{"formula": "ZnAg3", "sg": "I4/mmm", "xc": "r2SCAN", "free-carrier plasma frequency [eV]": 9.13, "√⟨v_F²⟩ [×10⁵ m/s]": 14.2, "resistivity–mean free path product (ρλ) [×10⁻¹⁶ Ω m²]": 8.50, "minimum plasma frequency [eV]": 8.98, "largest principal value of ωp [eV]": 9.43, "figure of merit ρλ along the optimal transport axis [×10⁻¹⁶ Ω m²]": 8.09}
{"formula": "Ca2P2Se6", "sg": "R-3", "xc": "r2SCAN+rVV10", "theoretical min. direct gap [eV]": 2.66}
{"formula": "SnZnMg", "sg": "P63mc", "xc": "r2SCAN", "cell volume per atom [A^3/atom]": 21.1}
{"formula": "AlAu5", "sg": "Cmmm", "xc": "r2SCAN", "Fermi-level density of states [per eV per atom]": 0.27}
{"formula": "CuLi2Br2Cl", "sg": "Cmc21", "xc": "r2SCAN", "Vzz at the Li nucleus [×10²¹ V/m²]": -0.027, "ηQ(Li)": 0.12, "absolute value of eQV_zz/h at the lithium nucleus [MHz]": 0.026, "Li NQR frequency ν_NQR (highest line) [MHz]": 0.013, "Vzz at the Cu nucleus [×10²¹ V/m²]": -0.79, "ηQ(Cu)": 0.37}
{"formula": "PdRuY2C", "sg": "P4/mmm", "xc": "r2SCAN", "bulk elastic modulus [GPa]": 125}
{"formula": "Cu2TlRbBr4", "sg": "I222", "xc": "r2SCAN+rVV10", "n(Rb 4p) per atom summed over filled states": 6.0, "barycentre of the filled part of the Rb 4p band referenced to the valence band edge Ev [eV]": -10.49, "n(Tl 6s) per atom summed over filled states": 2.0, "barycentre of the filled part of the Tl 6s band referenced to the valence band edge Ev [eV]": -4.51, "n(Tl 6p) per atom summed over filled states": 0.9, "n(Cu 3d) per atom summed over filled states": 9.8}
{"formula": "MnBiO4", "sg": "Cmcm", "xc": "r2SCAN+U", "n(O 2p) per atom summed over filled states": 4.9, "barycentre of the filled part of the O 2p band referenced to the valence band edge Ev [eV]": -3.50}
{"formula": "B-type Ho2Si2O7", "xc": "r2SCAN", "me* at 2° from the ab-plane normal [mₑ]": 0.52, "me* (17° from [100]) [mₑ]": 0.56, "electron effective mass m* along a direction tilted 17° from the reciprocal axis b* [mₑ]": 0.57}
{"formula": "AlGeI", "sg": "Cmcm", "xc": "r2SCAN+SOC", "VB spin splitting [meV]": 0.00, "valence-band spin-splitting coefficient α [eV Å]": 0.00, "energy separation of the spin-split conduction bands [meV]": 0.00, "coefficient α of the linear-in-k spin splitting in the conduction band [eV Å]": 0.00}
{"formula": "Al4Ir5V", "sg": "P4/mmm", "xc": "r2SCAN", "n(V 3d) per atom summed over filled states": 3.8, "EF-referenced center of mass of the occupied V 3d partial DOS [eV]": -2.35, "n(Ir 5d) per atom summed over filled states": 8.1, "EF-referenced center of mass of the occupied Ir 5d partial DOS [eV]": -3.84, "n(Al 3p) per atom summed over filled states": 2.2, "EF-referenced center of mass of the occupied Al 3p partial DOS [eV]": -5.42}
{"formula": "SrRuPdAs2", "sg": "I-4m2", "xc": "r2SCAN", "strontium 4d density of states at the Fermi energy per eV per strontium atom": 0.46, "ruthenium 4d density of states at the Fermi energy per eV per ruthenium atom": 1.35, "palladium 4d density of states at the Fermi energy per eV per palladium atom": 0.49, "arsenic 4s density of states at the Fermi energy per eV per arsenic atom": 0.031, "arsenic 4p density of states at the Fermi energy per eV per arsenic atom": 0.43}